Computed values

Task: estimate the DFT (r2SCAN) result for CdH in Fm-3m.
Answer: calculated bandgap energy 0.00 eV

Task: estimate the hybrid DFT (HSE06) result for Cs3SbTe3 in R3m.
Answer: calculated bandgap energy 1.88 eV

Q: What does hybrid DFT (HSE06) give for Tl3I2Br in Cmmm?
A: The calculated bandgap energy is 1.95 eV.

Q: What does hybrid DFT (HSE06) give for GeF2 in P212121?
A: The calculated bandgap energy is 5.24 eV.